First-principles data

## ordered Ta₁.₅Nb₀.₅ZrSn (Pm, no. 6)
PBE results
formation enthalpy: -0.1 eV per atom

## Sc₈Te (P6̄2m, no. 189)
LAK results
remark: doubtful: it includes the strain energy of another functional's geometry
formation enthalpy: -0.3 eV per atom

## ordered Ga₀.₅Al₁.₅BAs₃ (Cm, no. 8)
PBE results
formation enthalpy: -0.2 eV per atom

## ordered CdS₀.₅Te₀.₂₅Se₀.₂₅ (Pm, no. 6)
r2SCAN results
formation enthalpy: -0.7 eV per atom

## TaWMoP₃ (Amm2, no. 38)
PBE results
remark: doubtful: it includes the strain energy of another functional's geometry
formation enthalpy: -0.7 eV per atom

## ordered Sn₀.₅Ge₀.₅S₂ (I4₁/a, no. 88)
PET-OMat-S+D3(BJ) (machine-learned potential) results
formation enthalpy: -0.4 eV per atom

## ordered In₀.₅Al₀.₅As (P3̄m1, no. 164)
PBEsol+D3(BJ) results
remark: doubtful: it includes the strain energy of another functional's geometry
formation enthalpy: -0.1 eV per atom

## ordered InTe₀.₅Se₀.₅, sheet
r2SCAN results
formation enthalpy: -0.6 eV per atom

## ordered HgAl₀.₅In₁.₅Se₄ (C2, no. 5)
PBEsol results
formation enthalpy: -0.5 eV per atom

## Bi₄Sb₂Se₃Te₆ (Cm, no. 8)
PBE+D3(BJ) results
formation enthalpy: -0.3 eV per atom

## 3R-silver indium oxide
PBEsol results
formation enthalpy: -1.1 eV per atom

## ordered Hf₀.₂₅Zr₀.₇₅N (Cmmm, no. 65)
PBEsol results
remark: doubtful: it includes the strain energy of another functional's geometry
formation enthalpy: -2.0 eV per atom

## ScNbRu₂Si₂ (Pmn2₁, no. 31)
r2SCAN+rVV10 results
remark: doubtful: it includes the strain energy of another functional's geometry
formation enthalpy: -0.8 eV per atom

## galena (PbS) (Fm-3m)
LAK results
remark: doubtful: it includes the strain energy of another functional's geometry
formation enthalpy: -0.8 eV per atom
experimental value: formation enthalpy -100.4 kJ/mol (298 K)

## ordered CaSn₀.₅Ge₀.₅ (Amm2, no. 38)
r2SCAN results
formation enthalpy: -0.7 eV per atom

## zinc silicon nitride (P3m1, no. 156)
PET-OMat-S (machine-learned potential) results
formation enthalpy: -0.5 eV per atom

## La3Rh3SnSb2 (Amm2)
r2SCAN results
remark: doubtful: it includes the strain energy of another functional's geometry
formation enthalpy: -1.0 eV per atom

## ordered AlP₀.₅As₀.₅ (Pmn2₁, no. 31)
PBEsol results
formation enthalpy: -0.5 eV per atom

## Ge₂CO₂ (I4̄m2, no. 119), sheet, 1 monolayer
PBE+D3(BJ) results
formation enthalpy: -0.7 eV per atom

## dihafnium silicide (I4/mcm, no. 140)
revPBE results
remark: doubtful: it includes the strain energy of another functional's geometry
formation enthalpy: -0.7 eV per atom
experimental value: formation enthalpy -190 kJ/mol, or -0.65 eV/atom (298 K)

## MgSnO₂ (P2₁/m, no. 11)
PBEsol results
formation enthalpy: -1.9 eV per atom

## Na3Li3Cl4Br2 (C2/m)
PET-MAD-S 1.6 (machine-learned potential) results
formation enthalpy: -2.0 eV per atom

## ZrSe3 (P21/m), sheet, 1 layer
PBE results
remark: doubtful: it includes the strain energy of another functional's geometry
formation enthalpy: -1.1 eV per atom

## silica (Pna2₁, no. 33)
PBE results
formation enthalpy: -2.8 eV per atom
experimental value: SiO2 (α-quartz, P3121): formation enthalpy -911 kJ/mol (298 K)

## Pb₂CGe (R3m, no. 160)
PBE results
formation enthalpy: 1.0 eV per atom

## TaMoTeSe₃, sheet
PET-OMAD-S (machine-learned potential) results
formation enthalpy: -0.7 eV per atom

## CaB₂C₂ (I4/mcm, no. 140)
PBE results
formation enthalpy: -0.4 eV per atom

## Pd2Pt4Ge3 (Amm2)
SevenNet-l3i5 (machine-learned potential) results
formation enthalpy: -0.5 eV per atom

## NiAg3 (P4/mmm)
PBEsol results
formation enthalpy: 0.1 eV per atom

## ordered NaMgSb₀.₇₅P₀.₂₅ (Cm, no. 8)
BLYP results
remark: doubtful: it includes the strain energy of another functional's geometry
formation enthalpy: -0.5 eV per atom

## InAlCTe (R3m)
PBE results
remark: doubtful: it includes the strain energy of another functional's geometry
formation enthalpy: 0.2 eV per atom

## ordered ZrGe₀.₅Si₁.₅N₄ (C2/m, no. 12)
MACE-MPA-0 (machine-learned potential) results
formation enthalpy: -0.7 eV per atom